Simulation summary

Task: estimate the DFT-LDA result for InAl5P4Sb2 (P3m1, no. 156).
Answer: average DOS within approximately ±0.4 eV of the Fermi level 0.109 states/eV per atom

Task: estimate the optB88-vdW+U result for Ba2UMnO6 (Fm-3m).
Answer: net magnetization 0.50 μB/atom

Task: estimate the HSEsol result for the (100) surface of CaTaNO2 (I4/mcm, no. 140) (t_film = 8.1 Å).
Answer: EA 3.08 eV

Q: What does r²SCAN+rVV10 give for a sheet of GeI2 (P-3m1, no. 164) (4 ML)?
A: The ionization potential (IP) is 5.91 eV.